Relaxed structures from a DFT study of the reaction S-H* + Si2Cl6 → S-Si(SiCl3)Cl2* + HCl (first ligand exchange; SiCl3 = trichlorosilyl) on Ge(100)-(2×1), with one SH and one H on each dimer, and every SH on the same side of the row

They can include metastable forms and reference structures, such as a clean host or a free molecule. Learned potentials proposed many of the starting structures, and made any amorphous part.

A slab (Cl6Ge56H24S4Si2), relaxed in r2SCAN+rVV10 with the first 32 atoms held:
92
Lattice="11.3135 0 0 0 11.3135 0 0 0 30" pbc="T T F"
H 3.677 0.849 6.008
H 9.332 0.846 6.002
H 4.809 1.98 6.006
H 10.468 1.982 6.001
H 0.847 3.673 6.001
H 6.505 3.678 6.008
H 1.982 4.81 6.002
H 7.637 4.81 6.006
H 3.674 6.501 6
H 9.333 6.506 6.008
H 4.812 7.637 6.001
H 10.465 7.64 6.005
H 0.85 9.334 6.009
H 6.503 9.33 6.001
H 1.98 10.467 6.006
H 7.641 10.466 6
Ge 2.828 0 6.938
Ge 8.485 0 6.938
Ge 0 2.828 6.938
Ge 5.657 2.828 6.938
Ge 2.828 5.657 6.938
Ge 8.485 5.657 6.938
Ge 0 8.485 6.938
Ge 5.657 8.485 6.938
Ge 1.414 1.414 8.353
Ge 7.071 1.414 8.353
Ge 4.243 4.243 8.353
Ge 9.899 4.243 8.353
Ge 1.414 7.071 8.353
Ge 7.071 7.071 8.353
Ge 4.243 9.899 8.353
Ge 9.899 9.899 8.353
Ge 11.293 0.022 9.763
Ge 8.507 2.807 9.757
Ge 2.808 2.85 9.761
Ge 0.024 5.634 9.755
Ge 5.634 5.679 9.763
Ge 2.848 8.466 9.758
Ge 8.461 8.507 9.759
Ge 5.676 11.293 9.755
Ge 4.245 1.412 11.087
Ge 7.072 4.24 11.088
Ge 9.903 7.07 11.079
Ge 1.418 9.901 11.093
Ge 7.061 9.898 11.249
Ge 9.898 1.418 11.253
Ge 1.417 4.248 11.252
Ge 4.236 7.074 11.254
Ge 8.497 5.651 12.445
Ge 0.007 8.473 12.449
Ge 5.665 2.818 12.454
Ge 2.844 11.307 12.459
Ge 8.471 0.003 12.699
Ge 0.002 2.839 12.708
Ge 2.821 5.668 12.72
Ge 5.64 8.493 12.716
Ge 1.497 1.345 13.986
Ge 6.987 1.476 14.017
Ge 4.316 4.162 13.992
Ge 9.835 4.332 14.014
Ge 7.147 6.995 13.979
Ge 1.328 7.155 14.032
Ge 9.966 9.821 13.969
Ge 4.16 9.981 14.042
Ge 6.231 5.089 15.222
Ge 9.004 7.966 15.244
Ge 0.497 10.811 15.235
Ge 5.131 0.528 15.3
Ge 3.353 2.306 15.269
Ge 7.992 3.323 15.256
Ge 10.784 6.188 15.3
Ge 2.274 9.03 15.287
H 5.506 0.175 16.746
H 8.328 2.992 16.717
H 11.139 5.826 16.749
H 2.613 8.666 16.739
S 11.181 0.334 17.211
H 4.975 6.481 17.207
S 2.674 2.932 17.312
S 8.368 8.746 17.253
S 5.871 5.499 17.412
H 3.752 3.722 17.519
H 7.761 7.6 17.631
H 10.532 10.54 17.618
Cl 4.786 8.873 18.835
Cl 2.61 6.354 18.97
Cl 0.001 8.816 19.78
Si 3.441 7.894 20.021
Cl 2.229 11.263 20.191
Si 1.735 9.364 20.698
Cl 4.429 7.143 21.63
Cl 1.483 9.23 22.711

A slab (Cl6Ge56H24S4Si2), relaxed in r2SCAN+rVV10 with the first 32 atoms held:
92
Lattice="11.3135 0 0 0 11.3135 0 0 0 30" pbc="T T F"
H 3.677 0.849 6.008
H 9.332 0.846 6.002
H 4.809 1.98 6.006
H 10.468 1.982 6.001
H 0.847 3.673 6.001
H 6.505 3.678 6.008
H 1.982 4.81 6.002
H 7.637 4.81 6.006
H 3.674 6.501 6
H 9.333 6.506 6.008
H 4.812 7.637 6.001
H 10.465 7.64 6.005
H 0.85 9.334 6.009
H 6.503 9.33 6.001
H 1.98 10.467 6.006
H 7.641 10.466 6
Ge 2.828 0 6.938
Ge 8.485 0 6.938
Ge 0 2.828 6.938
Ge 5.657 2.828 6.938
Ge 2.828 5.657 6.938
Ge 8.485 5.657 6.938
Ge 0 8.485 6.938
Ge 5.657 8.485 6.938
Ge 1.414 1.414 8.353
Ge 7.071 1.414 8.353
Ge 4.243 4.243 8.353
Ge 9.899 4.243 8.353
Ge 1.414 7.071 8.353
Ge 7.071 7.071 8.353
Ge 4.243 9.899 8.353
Ge 9.899 9.899 8.353
Ge 11.292 0.022 9.762
Ge 8.505 2.808 9.757
Ge 2.807 2.852 9.76
Ge 0.021 5.636 9.755
Ge 5.635 5.679 9.762
Ge 2.849 8.464 9.758
Ge 8.463 8.507 9.76
Ge 5.677 11.293 9.756
Ge 4.247 1.417 11.085
Ge 7.074 4.243 11.09
Ge 9.902 7.07 11.085
Ge 1.418 9.899 11.09
Ge 7.065 9.898 11.25
Ge 9.895 1.416 11.251
Ge 1.412 4.247 11.25
Ge 4.238 7.072 11.254
Ge 5.666 2.821 12.455
Ge 8.497 5.651 12.454
Ge 0.01 8.475 12.452
Ge 2.842 11.31 12.45
Ge 8.474 0.003 12.704
Ge 11.307 2.838 12.705
Ge 2.82 5.663 12.715
Ge 5.647 8.49 12.712
Ge 1.491 1.345 13.978
Ge 6.993 1.486 14.021
Ge 4.317 4.165 13.99
Ge 9.828 4.324 14.023
Ge 7.145 6.994 13.988
Ge 1.335 7.151 14.029
Ge 9.968 9.822 13.978
Ge 4.165 9.98 14.023
Ge 6.203 5.114 15.24
Ge 9.015 7.96 15.25
Ge 0.524 10.794 15.228
Ge 5.135 0.522 15.288
Ge 3.36 2.298 15.251
Ge 7.973 3.34 15.275
Ge 10.789 6.182 15.293
Ge 2.297 9.022 15.274
H 5.494 0.171 16.739
H 8.322 2.992 16.729
H 11.141 5.822 16.744
H 2.644 8.686 16.726
S 11.277 0.264 17.257
S 2.82 3.063 17.292
S 5.716 5.839 17.309
S 8.457 8.745 17.279
H 2.303 1.895 17.725
H 7.945 7.581 17.727
H 10.798 10.403 17.714
H 5.253 4.653 17.753
Cl 2.299 6.699 18.815
Cl 4.677 9.073 18.865
Si 3.597 7.752 19.978
Cl 1.238 10.327 20.537
Cl 4.859 6.462 20.917
Si 2.362 8.957 21.539
Cl 1.149 7.696 22.575
Cl 3.62 9.912 22.821

A slab (Cl6Ge56H24S4Si2), relaxed in r2SCAN+rVV10 with the first 32 atoms held:
92
Lattice="11.3135 0 0 0 11.3135 0 0 0 30" pbc="T T F"
H 3.677 0.849 6.008
H 9.332 0.846 6.002
H 4.809 1.98 6.006
H 10.468 1.982 6.001
H 0.847 3.673 6.001
H 6.505 3.678 6.008
H 1.982 4.81 6.002
H 7.637 4.81 6.006
H 3.674 6.501 6
H 9.333 6.506 6.008
H 4.812 7.637 6.001
H 10.465 7.64 6.005
H 0.85 9.334 6.009
H 6.503 9.33 6.001
H 1.98 10.467 6.006
H 7.641 10.466 6
Ge 2.828 0 6.938
Ge 8.485 0 6.938
Ge 0 2.828 6.938
Ge 5.657 2.828 6.938
Ge 2.828 5.657 6.938
Ge 8.485 5.657 6.938
Ge 0 8.485 6.938
Ge 5.657 8.485 6.938
Ge 1.414 1.414 8.353
Ge 7.071 1.414 8.353
Ge 4.243 4.243 8.353
Ge 9.899 4.243 8.353
Ge 1.414 7.071 8.353
Ge 7.071 7.071 8.353
Ge 4.243 9.899 8.353
Ge 9.899 9.899 8.353
Ge 11.293 0.021 9.762
Ge 8.507 2.808 9.756
Ge 2.807 2.851 9.759
Ge 0.021 5.635 9.756
Ge 5.635 5.679 9.763
Ge 2.848 8.466 9.758
Ge 8.463 8.506 9.759
Ge 5.677 11.291 9.755
Ge 4.244 1.414 11.084
Ge 7.074 4.241 11.088
Ge 9.9 7.07 11.084
Ge 1.418 9.899 11.092
Ge 1.416 4.248 11.25
Ge 7.063 9.894 11.249
Ge 9.897 1.417 11.252
Ge 4.237 7.075 11.255
Ge 5.666 2.818 12.45
Ge 8.493 5.651 12.454
Ge 0.01 8.472 12.45
Ge 2.842 11.309 12.454
Ge 8.472 -0.001 12.698
Ge 0.002 2.837 12.703
Ge 2.82 5.668 12.717
Ge 5.642 8.492 12.718
Ge 1.496 1.345 13.983
Ge 6.984 1.472 14.013
Ge 4.32 4.166 13.985
Ge 9.841 4.328 14.013
Ge 7.144 6.995 13.996
Ge 1.334 7.155 14.034
Ge 9.969 9.82 13.97
Ge 4.161 9.985 14.034
Ge 7.995 3.317 15.248
Ge 6.23 5.082 15.231
Ge 9.011 7.966 15.249
Ge 0.506 10.805 15.232
Ge 5.122 0.535 15.299
Ge 3.347 2.32 15.262
Ge 10.788 6.185 15.297
Ge 2.284 9.033 15.282
H 5.499 0.181 16.745
H 8.317 2.993 16.716
H 11.135 5.82 16.747
H 2.625 8.695 16.736
S 11.22 0.282 17.239
S 2.657 2.999 17.286
H 3.548 4.013 17.348
S 8.42 8.753 17.267
S 5.822 5.616 17.396
H 10.639 10.449 17.647
H 7.844 7.603 17.676
H 6.177 4.407 17.867
Cl 4.844 8.845 18.741
Cl 2.351 6.6 18.793
Si 3.693 7.644 19.919
Cl 1.443 10.329 20.308
Cl 4.881 6.341 20.935
Si 2.521 8.999 21.401
Cl 1.279 7.86 22.539
Cl 3.833 9.988 22.6

A slab (Cl6Ge56H24S4Si2), relaxed in r2SCAN+rVV10 with the first 32 atoms held:
92
Lattice="11.3135 0 0 0 11.3135 0 0 0 30" pbc="T T F"
H 3.677 0.849 6.008
H 9.332 0.846 6.002
H 4.809 1.98 6.006
H 10.468 1.982 6.001
H 0.847 3.673 6.001
H 6.505 3.678 6.008
H 1.982 4.81 6.002
H 7.637 4.81 6.006
H 3.674 6.502 6
H 9.333 6.506 6.008
H 4.812 7.638 6.001
H 10.465 7.64 6.005
H 0.85 9.334 6.009
H 6.503 9.33 6.001
H 1.98 10.467 6.006
H 7.641 10.466 6
Ge 2.828 0 6.938
Ge 8.485 0 6.938
Ge 0 2.828 6.938
Ge 5.657 2.828 6.938
Ge 2.828 5.657 6.938
Ge 8.485 5.657 6.938
Ge 0 8.485 6.938
Ge 5.657 8.485 6.938
Ge 1.414 1.414 8.353
Ge 7.071 1.414 8.353
Ge 4.243 4.243 8.353
Ge 9.899 4.243 8.353
Ge 1.414 7.071 8.353
Ge 7.071 7.071 8.353
Ge 4.243 9.899 8.353
Ge 9.899 9.899 8.353
Ge 11.292 0.021 9.762
Ge 8.507 2.807 9.757
Ge 2.807 2.851 9.76
Ge 0.023 5.634 9.755
Ge 5.635 5.679 9.763
Ge 2.849 8.466 9.758
Ge 8.463 8.507 9.76
Ge 5.677 11.292 9.756
Ge 4.244 1.414 11.086
Ge 7.074 4.24 11.088
Ge 9.903 7.069 11.081
Ge 1.417 9.9 11.091
Ge 9.898 1.417 11.254
Ge 1.415 4.247 11.253
Ge 4.239 7.074 11.254
Ge 7.065 9.899 11.251
Ge 8.498 5.65 12.448
Ge 0.01 8.472 12.449
Ge 5.666 2.819 12.453
Ge 2.841 11.309 12.454
Ge 8.475 0.003 12.705
Ge -0.001 2.836 12.709
Ge 2.822 5.667 12.717
Ge 5.645 8.493 12.713
Ge 1.497 1.343 13.987
Ge 6.988 1.48 14.019
Ge 4.317 4.163 13.99
Ge 9.833 4.327 14.016
Ge 7.151 6.998 13.982
Ge 1.334 7.154 14.03
Ge 9.975 9.82 13.972
Ge 4.163 9.984 14.029
Ge 6.222 5.099 15.227
Ge 9.012 7.965 15.248
Ge 0.507 10.806 15.242
Ge 5.13 0.528 15.296
Ge 3.352 2.308 15.266
Ge 7.985 3.329 15.263
Ge 10.789 6.184 15.294
Ge 2.292 9.026 15.286
H 5.501 0.164 16.741
H 8.323 2.996 16.722
H 11.143 5.815 16.741
H 2.668 8.652 16.727
S 11.161 0.31 17.217
H 4.989 6.536 17.216
S 2.655 2.943 17.297
S 8.398 8.724 17.272
S 5.853 5.523 17.416
H 3.722 3.746 17.507
H 7.812 7.565 17.644
H 10.566 10.484 17.622
Cl 2.335 6.41 18.793
Cl 3.032 10.657 19.133
Cl 0.162 9.4 20.305
Cl 5.072 7.443 20.385
Si 3.039 7.346 20.465
Si 2.178 9.506 20.571
Cl 2.462 6.295 22.105
Cl 2.586 10.296 22.399

A slab (Cl5Ge56H23S4Si2), relaxed in r2SCAN+rVV10 with the first 32 atoms held:
90
Lattice="11.3135 0 0 0 11.3135 0 0 0 30" pbc="T T F"
H 3.677 0.849 6.008
H 9.332 0.846 6.002
H 4.809 1.98 6.006
H 10.468 1.982 6.001
H 0.847 3.673 6.001
H 6.505 3.678 6.008
H 1.982 4.81 6.002
H 7.637 4.81 6.006
H 3.674 6.501 6
H 9.333 6.506 6.008
H 4.812 7.637 6.001
H 10.465 7.64 6.005
H 0.85 9.334 6.009
H 6.503 9.33 6.001
H 1.98 10.467 6.006
H 7.641 10.466 6
Ge 2.828 0 6.938
Ge 8.485 0 6.938
Ge 0 2.828 6.938
Ge 5.657 2.828 6.938
Ge 2.828 5.657 6.938
Ge 8.485 5.657 6.938
Ge 0 8.485 6.938
Ge 5.657 8.485 6.938
Ge 1.414 1.414 8.353
Ge 7.071 1.414 8.353
Ge 4.243 4.243 8.353
Ge 9.899 4.243 8.353
Ge 1.414 7.071 8.353
Ge 7.071 7.071 8.353
Ge 4.243 9.899 8.353
Ge 9.899 9.899 8.353
Ge 11.291 0.022 9.764
Ge 8.506 2.808 9.756
Ge 2.806 2.851 9.76
Ge 0.023 5.635 9.756
Ge 5.634 5.68 9.764
Ge 2.849 8.465 9.755
Ge 8.463 8.507 9.761
Ge 5.678 11.29 9.755
Ge 4.242 1.408 11.082
Ge 7.074 4.242 11.087
Ge 9.905 7.073 11.084
Ge 1.419 9.898 11.087
Ge 9.894 1.419 11.255
Ge 1.413 4.246 11.254
Ge 4.238 7.078 11.255
Ge 7.065 9.898 11.254
Ge 5.666 2.812 12.444
Ge 8.497 5.654 12.449
Ge 0.014 8.476 12.452
Ge 2.841 11.302 12.452
Ge 8.472 0.006 12.709
Ge 11.31 2.835 12.711
Ge 2.818 5.671 12.714
Ge 5.642 8.496 12.721
Ge 1.494 1.334 13.977
Ge 6.974 1.48 14.024
Ge 4.314 4.156 13.97
Ge 9.831 4.334 14.018
Ge 7.153 6.999 13.986
Ge 1.334 7.156 14.035
Ge 9.976 9.826 13.974
Ge 4.161 9.988 14.039
Ge 6.214 5.091 15.212
Ge 5.112 0.54 15.314
Ge 3.327 2.324 15.261
Ge 8.002 3.311 15.273
Ge 10.79 6.186 15.304
Ge 9.018 7.971 15.252
Ge 2.294 9.022 15.294
Ge 0.516 10.8 15.251
H 8.398 2.924 16.696
H 2.652 8.659 16.743
H 5.489 0.157 16.75
H 11.153 5.825 16.751
S 2.5 3.013 17.225
S 5.402 5.892 17.206
S 8.45 8.846 17.239
S 11.258 0.263 17.268
H 3.433 3.972 17.393
H 10.581 10.464 17.621
H 8.086 7.68 17.806
Cl 6.11 2.802 18.614
Si 6.406 4.827 18.704
Cl 8.439 5.162 18.691
Cl 3.518 5.336 20.695
Si 5.533 5.636 20.705
Cl 5.927 7.632 20.818
Cl 6.361 4.684 22.299

A slab (Cl5Ge56H23S4Si2), relaxed in r2SCAN+rVV10 with the first 32 atoms held:
90
Lattice="11.3135 0 0 0 11.3135 0 0 0 30" pbc="T T F"
H 3.677 0.849 6.008
H 9.332 0.846 6.002
H 4.809 1.98 6.006
H 10.468 1.982 6.001
H 0.847 3.673 6.001
H 6.505 3.678 6.008
H 1.982 4.81 6.002
H 7.637 4.81 6.006
H 3.674 6.501 6
H 9.333 6.506 6.008
H 4.812 7.637 6.001
H 10.465 7.64 6.005
H 0.85 9.334 6.009
H 6.503 9.33 6.001
H 1.98 10.467 6.006
H 7.641 10.466 6
Ge 2.828 0 6.938
Ge 8.485 0 6.938
Ge 0 2.828 6.938
Ge 5.657 2.828 6.938
Ge 2.828 5.657 6.938
Ge 8.485 5.657 6.938
Ge 0 8.485 6.938
Ge 5.657 8.485 6.938
Ge 1.414 1.414 8.353
Ge 7.071 1.414 8.353
Ge 4.243 4.243 8.353
Ge 9.899 4.243 8.353
Ge 1.414 7.071 8.353
Ge 7.071 7.071 8.353
Ge 4.243 9.899 8.353
Ge 9.899 9.899 8.353
Ge 11.292 0.023 9.763
Ge 8.507 2.808 9.757
Ge 2.805 2.851 9.76
Ge 0.022 5.634 9.756
Ge 5.634 5.68 9.763
Ge 2.85 8.465 9.756
Ge 8.463 8.507 9.76
Ge 5.678 11.29 9.755
Ge 4.24 1.407 11.081
Ge 7.074 4.243 11.087
Ge 9.904 7.071 11.083
Ge 1.42 9.899 11.086
Ge 9.896 1.42 11.255
Ge 1.412 4.246 11.254
Ge 4.239 7.077 11.256
Ge 7.065 9.897 11.253
Ge 5.662 2.814 12.44
Ge 0.014 8.475 12.447
Ge 8.495 5.656 12.452
Ge 2.839 11.303 12.454
Ge 8.473 0.005 12.705
Ge 11.309 2.837 12.715
Ge 2.817 5.67 12.714
Ge 5.646 8.493 12.723
Ge 1.494 1.336 13.983
Ge 6.976 1.483 14.014
Ge 4.317 4.159 13.97
Ge 9.825 4.333 14.022
Ge 7.157 7.001 13.998
Ge 1.334 7.158 14.032
Ge 9.98 9.826 13.97
Ge 4.16 9.984 14.037
Ge 6.208 5.097 15.221
Ge 5.113 0.542 15.301
Ge 3.331 2.327 15.263
Ge 7.993 3.311 15.276
Ge 10.793 6.184 15.304
Ge 9.03 7.97 15.259
Ge 2.292 9.022 15.295
Ge 0.514 10.8 15.253
H 5.498 0.166 16.741
H 8.387 2.905 16.695
H 11.166 5.828 16.748
H 2.651 8.656 16.742
H 8.011 9.811 16.941
S 2.526 2.978 17.244
S 5.358 5.875 17.198
S 11.225 0.23 17.273
H 3.488 3.904 17.442
S 8.521 8.635 17.354
H 10.513 10.433 17.566
Cl 8.507 5.257 18.534
Cl 6.192 2.896 18.726
Si 6.486 4.929 18.691
Si 5.713 5.808 20.704
Cl 6.05 7.815 20.739
Cl 3.709 5.451 20.815
Cl 6.654 4.928 22.277

A slab (Cl5Ge56H23S4Si2), relaxed in r2SCAN+rVV10 with the first 32 atoms held:
90
Lattice="11.3135 0 0 0 11.3135 0 0 0 30" pbc="T T F"
H 3.677 0.849 6.008
H 9.332 0.846 6.002
H 4.809 1.98 6.006
H 10.468 1.982 6.001
H 0.847 3.673 6.001
H 6.505 3.678 6.008
H 1.982 4.81 6.002
H 7.637 4.81 6.006
H 3.674 6.501 6
H 9.333 6.506 6.008
H 4.812 7.637 6.001
H 10.465 7.64 6.005
H 0.85 9.334 6.009
H 6.503 9.33 6.001
H 1.98 10.467 6.006
H 7.641 10.466 6
Ge 2.828 0 6.938
Ge 8.485 0 6.938
Ge 0 2.828 6.938
Ge 5.657 2.828 6.938
Ge 2.828 5.657 6.938
Ge 8.485 5.657 6.938
Ge 0 8.485 6.938
Ge 5.657 8.485 6.938
Ge 1.414 1.414 8.353
Ge 7.071 1.414 8.353
Ge 4.243 4.243 8.353
Ge 9.899 4.243 8.353
Ge 1.414 7.071 8.353
Ge 7.071 7.071 8.353
Ge 4.243 9.899 8.353
Ge 9.899 9.899 8.353
Ge 11.292 0.023 9.762
Ge 8.505 2.81 9.757
Ge 2.805 2.851 9.761
Ge 0.022 5.635 9.756
Ge 5.634 5.68 9.763
Ge 2.852 8.463 9.756
Ge 8.463 8.507 9.761
Ge 5.678 11.29 9.755
Ge 4.242 1.409 11.08
Ge 7.074 4.245 11.09
Ge 9.903 7.069 11.083
Ge 1.421 9.9 11.084
Ge 9.895 1.42 11.253
Ge 1.412 4.247 11.255
Ge 4.24 7.074 11.258
Ge 7.063 9.895 11.253
Ge 5.66 2.816 12.442
Ge 0.016 8.474 12.443
Ge 8.494 5.658 12.456
Ge 2.84 11.305 12.453
Ge 8.472 0.005 12.702
Ge 11.305 2.841 12.713
Ge 2.821 5.666 12.718
Ge 5.648 8.489 12.724
Ge 1.495 1.345 13.978
Ge 6.979 1.486 14.012
Ge 4.319 4.156 13.982
Ge 9.823 4.335 14.026
Ge 7.156 7 14.005
Ge 1.332 7.156 14.03
Ge 9.978 9.822 13.963
Ge 4.162 9.984 14.035
Ge 6.205 5.1 15.233
Ge 0.519 10.798 15.234
Ge 5.122 0.537 15.298
Ge 3.341 2.316 15.27
Ge 7.989 3.314 15.281
Ge 10.792 6.187 15.304
Ge 9.03 7.974 15.264
Ge 2.295 9.02 15.292
H 5.502 0.165 16.74
H 8.383 2.899 16.697
H 11.176 5.831 16.745
H 2.646 8.664 16.744
H 8.23 9.923 16.934
S 11.229 0.267 17.248
S 5.337 5.87 17.193
S 2.704 3.068 17.277
S 8.532 8.677 17.348
H 2.009 1.952 17.582
H 10.716 10.408 17.677
Cl 8.526 5.343 18.447
Si 6.512 4.984 18.684
Cl 6.278 2.95 18.809
Si 5.824 5.935 20.696
Cl 6.201 7.936 20.658
Cl 3.824 5.626 20.916
Cl 6.822 5.087 22.253

A slab (Cl5Ge56H23S4Si2), relaxed in r2SCAN+rVV10 with the first 32 atoms held:
90
Lattice="11.3135 0 0 0 11.3135 0 0 0 30" pbc="T T F"
H 3.677 0.849 6.008
H 9.332 0.846 6.002
H 4.809 1.98 6.006
H 10.468 1.982 6.001
H 0.847 3.673 6.001
H 6.505 3.678 6.008
H 1.982 4.81 6.002
H 7.637 4.81 6.006
H 3.674 6.502 6
H 9.333 6.506 6.008
H 4.812 7.638 6.001
H 10.465 7.64 6.005
H 0.85 9.334 6.009
H 6.503 9.33 6.001
H 1.98 10.467 6.006
H 7.641 10.466 6
Ge 2.828 0 6.938
Ge 8.485 0 6.938
Ge 0 2.828 6.938
Ge 5.657 2.828 6.938
Ge 2.828 5.657 6.938
Ge 8.485 5.657 6.938
Ge 0 8.485 6.938
Ge 5.657 8.485 6.938
Ge 1.414 1.414 8.353
Ge 7.071 1.414 8.353
Ge 4.243 4.243 8.353
Ge 9.899 4.243 8.353
Ge 1.414 7.071 8.353
Ge 7.071 7.071 8.353
Ge 4.243 9.899 8.353
Ge 9.899 9.899 8.353
Ge 11.291 0.022 9.763
Ge 8.505 2.809 9.756
Ge 2.806 2.851 9.76
Ge 0.023 5.635 9.756
Ge 5.634 5.68 9.764
Ge 2.85 8.463 9.756
Ge 8.463 8.507 9.761
Ge 5.678 11.29 9.755
Ge 4.243 1.41 11.082
Ge 7.073 4.242 11.09
Ge 9.905 7.072 11.083
Ge 1.42 9.898 11.086
Ge 9.893 1.419 11.253
Ge 1.415 4.247 11.254
Ge 4.238 7.075 11.257
Ge 7.064 9.897 11.253
Ge 5.663 2.815 12.447
Ge 8.497 5.655 12.45
Ge 0.016 8.474 12.448
Ge 2.841 11.304 12.451
Ge 8.472 0.005 12.705
Ge 11.307 2.839 12.708
Ge 2.822 5.667 12.72
Ge 5.643 8.493 12.721
Ge 1.493 1.342 13.974
Ge 6.978 1.482 14.02
Ge 4.317 4.153 13.985
Ge 9.831 4.337 14.019
Ge 7.151 6.996 13.99
Ge 1.332 7.154 14.035
Ge 9.974 9.821 13.966
Ge 4.163 9.988 14.037
Ge 6.216 5.092 15.226
Ge 0.519 10.797 15.233
Ge 5.122 0.535 15.311
Ge 3.336 2.313 15.268
Ge 8.003 3.311 15.274
Ge 10.786 6.19 15.307
Ge 9.011 7.976 15.253
Ge 2.296 9.02 15.291
H 5.494 0.156 16.75
H 8.404 2.915 16.693
H 2.646 8.667 16.745
H 11.157 5.828 16.75
S 11.239 0.284 17.244
S 5.408 5.885 17.212
S 8.443 8.873 17.228
S 2.668 3.102 17.252
H 1.99 1.983 17.584
H 7.918 7.745 17.743
H 10.747 10.43 17.707
Cl 8.479 5.201 18.631
Cl 6.189 2.815 18.667
Si 6.448 4.844 18.701
Si 5.657 5.699 20.718
Cl 3.645 5.417 20.833
Cl 6.066 7.697 20.76
Cl 6.567 4.788 22.291

A slab (Cl5Ge56H23S4Si2), relaxed in r2SCAN+rVV10 with the first 32 atoms held:
90
Lattice="11.3135 0 0 0 11.3135 0 0 0 30" pbc="T T F"
H 3.677 0.849 6.008
H 9.332 0.846 6.002
H 4.809 1.98 6.006
H 10.468 1.982 6.001
H 0.847 3.673 6.001
H 6.505 3.678 6.008
H 1.982 4.81 6.002
H 7.637 4.81 6.006
H 3.674 6.501 6
H 9.333 6.506 6.008
H 4.812 7.637 6.001
H 10.465 7.64 6.005
H 0.85 9.334 6.009
H 6.503 9.33 6.001
H 1.98 10.467 6.006
H 7.641 10.466 6
Ge 2.828 0 6.938
Ge 8.485 0 6.938
Ge 0 2.828 6.938
Ge 5.657 2.828 6.938
Ge 2.828 5.657 6.938
Ge 8.485 5.657 6.938
Ge 0 8.485 6.938
Ge 5.657 8.485 6.938
Ge 1.414 1.414 8.353
Ge 7.071 1.414 8.353
Ge 4.243 4.243 8.353
Ge 9.899 4.243 8.353
Ge 1.414 7.071 8.353
Ge 7.071 7.071 8.353
Ge 4.243 9.899 8.353
Ge 9.899 9.899 8.353
Ge 11.298 0.018 9.752
Ge 8.501 2.813 9.761
Ge 2.81 2.85 9.758
Ge 0.019 5.638 9.764
Ge 5.634 5.682 9.756
Ge 2.857 8.456 9.759
Ge 8.46 8.504 9.756
Ge 5.675 11.293 9.763
Ge 4.241 1.419 11.095
Ge 7.063 4.256 11.093
Ge 9.886 7.069 11.094
Ge 1.419 9.892 11.076
Ge 9.906 1.414 11.232
Ge 1.434 4.256 11.25
Ge 7.058 9.881 11.25
Ge 4.25 7.065 11.263
Ge 0.003 8.48 12.439
Ge 2.838 11.291 12.447
Ge 5.644 2.853 12.462
Ge 8.469 5.665 12.48
Ge 0.014 2.835 12.675
Ge 2.84 5.667 12.74
Ge 5.653 8.47 12.742
Ge 8.485 11.303 12.666
Ge 7.015 1.485 13.943
Ge 1.483 1.333 13.962
Ge 9.85 4.314 13.977
Ge 1.346 7.178 14.011
Ge 9.969 9.828 13.969
Ge 4.156 9.961 14.033
Ge 4.303 4.158 14.076
Ge 7.139 6.99 14.088
Ge 5.18 0.523 15.21
Ge 8.038 3.281 15.226
Ge 10.816 6.163 15.245
Ge 0.484 10.826 15.24
Ge 3.366 2.214 15.25
Ge 6.252 5.03 15.309
Ge 9.073 7.943 15.268
Ge 2.25 9.062 15.285
H 5.572 0.284 16.672
H 8.396 2.901 16.668
H 11.136 5.803 16.704
H 2.532 8.733 16.75
Cl 2.894 5.823 16.972
S 11.169 0.191 17.273
S 2.968 2.248 17.445
H 1.849 2.993 17.394
H 7.889 9.241 17.372
S 8.876 8.335 17.472
H 10.347 10.442 17.452
S 6.22 5.065 17.594
Cl 5.241 9.176 17.764
Si 4.403 5.767 18.371
Si 4.607 7.909 19.247
Cl 3.841 4.634 19.976
Cl 2.831 8.605 19.953
Cl 5.999 7.912 20.73
